Computed values

* Ca2ScSbO6 [P21/c, No. 14]: DFT (r2SCAN) elastic tensor component C46 1.7 GPa
* NiCu [I41/amd, No. 141]: DFT (r2SCAN) elastic tensor component C11 238 GPa, elastic tensor component C12 163 GPa, elastic tensor component C13 163 GPa, elastic tensor component C33 241 GPa, elastic tensor component C44 119 GPa, elastic tensor component C66 108 GPa
* C10H8CoN14 [C2/c]: r²SCAN+rVV10 elastic tensor component C44 4.2 GPa, elastic tensor component C55 8.6 GPa, elastic tensor component C66 7.6 GPa, elastic tensor component C15 -1.9 GPa, elastic tensor component C25 -5.7 GPa, elastic tensor component C35 -6.8 GPa
* Ag5Au5Zn2 [C2/m, No. 12]: DFT (r2SCAN) elastic tensor component C44 43.5 GPa, elastic tensor component C55 44.0 GPa, elastic tensor component C66 28.4 GPa, elastic tensor component C15 -4.0 GPa, elastic tensor component C25 -0.9 GPa, elastic tensor component C35 -8.1 GPa